Calculations on one impact of a neutral 35 eV Ar atom on rearranged configuration of F- and NH-bearing amorphous Si3N4 (θi = 0°, b = 1.77 Å from H at +0.7 Å and 1.30 Å from N at 0 Å relative to the top, T_slab = 0 K, depth positive below the host's top atom and negative above) with r2SCAN molecular dynamics (remark: one trajectory, not a mean; a learned potential made the glass) yield an E_kin of the projectile at 1 fs of 35.00 eV, an E_kin of the projectile at 6 fs of 34.82 eV, an E_kin of the projectile at 11 fs of 33.61 eV, an E_kin of the projectile at 16.3 fs of 28.97 eV, an E_kin of the projectile at 22.1 fs of 21.14 eV and an E_kin of the projectile at 29.1 fs of 9.26 eV.
Calculations on one impact of a neutral 25 eV F atom on pristine Si(100) in the p(2×2) asymmetric-dimer structure (launched straight down at a 0 K slab, toward a spot 0.1 Å from the highest Si atom, on a line 0.10 Å from a top Si and 1.82 Å from another Si 1.4 Å below the top, depths counted down from the highest host atom, negative values lying above it) with r2SCAN molecular dynamics (remark: the pseudopotentials make the closest collision's repulsion too low; one trajectory, not a mean) yield an E_kin of the projectile at 39.8 fs of 0.83 eV.